Computed values

Compound, Symmetry, System, Functional, Remark, Result
baddeleyite-type hafnium oxide, -, "lanthanum substituting for hafnium next to a copper interstitial defect, charge -1, spin 1/2, about C1 symmetry, nucleus: Hf with 7 O at 2.08 to 2.25 Å and 1 Cu at 2.59 Å, 2.59 Å from the atom with the most spin", r2SCAN on HSE06 geometries, this charge is never the stable one, spin-up minus spin-down electron count in the atom's Voronoi cell 0.120 electrons
4H-silicon carbide, -, "beryllium substituting for silicon next to gallium substituting for silicon, 4H polytype, charge 0, spin 1/2, on the hexagonal site of Si and the hexagonal site of Si, about C1 symmetry, nucleus: C with 3 Si at 1.85 to 1.87 Å and 1 Be at 1.89 Å, with the most spin", r2SCAN on HSE06 geometries, not fully relaxed; probably depends on the cell's size, spin-up minus spin-down electron count in the atom's Voronoi cell 0.122 electrons
HfZrO4 (HZO), Pc, "lanthanum substituting for zirconium next to a hydrogen interstitial defect, polar orthorhombic phase, Hf and Zr in alternate (001) planes, charge -1, spin 1/2, about C1 symmetry, nucleus: La with 8 O at 2.21 to 2.93 Å and 1 H at 2.94 Å, part of the defect, 4.03 Å from the atom with the most spin", DFT-HSE06, this charge is never the stable one, spin-up minus spin-down electron count in the atom's Voronoi cell 0.002 electrons; integrated d spin density inside the atomic PAW sphere 0.001 electrons; f-electron spin density integrated over the atomic PAW sphere 0.001 electrons
GaAs (gallium arsenide), -, "manganese substituting for gallium, charge -1, spin 5/2, about Td symmetry, nucleus: Ga with 4 As at 2.42 to 2.47 Å, 4.02 Å from the atom with the most spin, mean of 12 alike", r2SCAN on HSE06 geometries, -, spin-up minus spin-down electron count in the atom's Voronoi cell 0.014 electrons
hexagonal lanthanum oxide, P-3m1, "aluminum substituting for lanthanum next to nitrogen substituting for oxygen, charge +2, spin 1/2, on the O site with 4 La at a mean 2.39 Å, about C1 symmetry, nucleus: La with 7 O at 2.39 to 2.75 Å, 5.42 Å from the atom with the most spin", DFT-HSE06, -, spin-up minus spin-down electron count in the atom's Voronoi cell 0.001 electrons
InP (indium phosphide), -, "gallium substituting for phosphorus, charge +3, spin 1/2, about Cs symmetry, nucleus: In with 4 P at 2.54 to 2.58 Å, 6.51 Å from the atom with the most spin, mean of 2 alike", DFT-HSE06, this charge is never the stable one, spin-up minus spin-down electron count in the atom's Voronoi cell 0.007 electrons; PAW-sphere s spin population of the atom 0.001 electrons; site-projected net spin of p character (PAW sphere) 0.006 electrons; integrated d spin density inside the atomic PAW sphere 0.003 electrons
beta-Si3N4, P63/m, "Ag on Si's site, charge -1, spin 1, about Cs symmetry, nucleus: Si with 4 N at 1.67 to 1.74 Å, 3.2 Å from the atom with the most spin", PBEsol on HSE06 geometries, -, spin-up minus spin-down electron count in the atom's Voronoi cell 0.005 electrons
m-zirconia, -, "fluorine substituting for oxygen next to titanium substituting for zirconium, charge -1, spin 1, on the O site with 3 Zr at a mean 2.09 Å, about C1 symmetry, nucleus: O with 3 Zr at 2.12 to 2.20 Å and 1 Ti at 2.29 Å, 2.29 Å from the atom with the most spin", r2SCAN on HSE06 geometries, -, spin-up minus spin-down electron count in the atom's Voronoi cell 0.023 electrons
AlN (aluminum nitride), -, "silicon substituting for aluminum next to a native nitrogen interstitial, charge +1, spin 1/2, about Cs symmetry, nucleus: Si with 4 N at 1.70 to 1.76 Å, part of the defect, 1.7 Å from the atom with the most spin", DD-PBE0 on HSE06 geometries, -, spin-up minus spin-down electron count in the atom's Voronoi cell 0.014 electrons
zinc blende SiGe, -, "silver substituting for silicon, an ordered alloy, charge -1, spin 1, about C3v symmetry, nucleus: Ge with 4 Si at 2.40 to 2.41 Å, 6.05 Å from the atom with the most spin, mean of 6 alike", r2SCAN on HSE06 geometries, the ground state is unsure, spin-up minus spin-down electron count in the atom's Voronoi cell 0.032 electrons
anatase titanium dioxide, -, "chromium substituting for titanium, charge +1, spin 1/2, about Cs symmetry, nucleus: Cr with 6 O at 1.63 to 2.07 Å, part of the defect and with the most spin", r2SCAN on HSE06 geometries, -, spin-up minus spin-down electron count in the atom's Voronoi cell 1.103 electrons
Si (silicon), -, "substitutional sulfur dopant next to a substitutional zinc dopant, charge +1, spin 1/2, about Cs symmetry, nucleus: Si with 4 Si at 2.36 to 2.37 Å, 3.83 Å from the atom with the most spin, mean of 2 alike", DFT-HSE06, probably depends on the cell's size, spin-up minus spin-down electron count in the atom's Voronoi cell 0.030 electrons; PAW-sphere s spin population of the atom 0.001 electrons; site-projected net spin of p character (PAW sphere) 0.013 electrons; integrated d spin density inside the atomic PAW sphere 0.001 electrons
zinc-blende GaP, F-43m, "N on P's site next to a vacancy of Ga, charge -2, spin 1/2, about C1 symmetry, nucleus: P with 4 Ga at 2.36 to 2.41 Å, 7.45 Å from the atom with the most spin", r2SCAN on HSE06 geometries, -, spin-up minus spin-down electron count in the atom's Voronoi cell 0.034 electrons
MgO (magnesium oxide), -, "scandium substituting for magnesium next to titanium substituting for magnesium, charge 0, spin 3/2, about C2v symmetry, nucleus: Ti with 6 O at 2.17 to 2.23 Å, part of the defect and with the most spin", r2SCAN on HSE06 geometries, -, spin-up minus spin-down electron count in the atom's Voronoi cell 1.929 electrons
zircon-type hafnium silicate, -, "antimony substituting for hafnium, charge 0, spin 1/2, about D2d symmetry, nucleus: Hf with 8 O at 2.11 to 2.26 Å, 6.59 Å from the atom with the most spin, mean of 4 alike", DD-PBE0 on HSE06 geometries, this charge is never the stable one, spin-up minus spin-down electron count in the atom's Voronoi cell 0.001 electrons